DFT results

RbKO2 (C2/c), +2.25% uniaxial strain along [001] / DFT (LDA) (remark: without LO-TO splitting) / highest phonon wavenumber at q = 0 (without LO–TO splitting) 864 1/cm